## wurtzite GaN (P63mc), As on N's site next to Be on Ga's site, charge -1
DFT-r2SCAN results
average partial charge from Bader analysis of 2 gallium atoms 3.8 Å away from the defect center: 1.60 e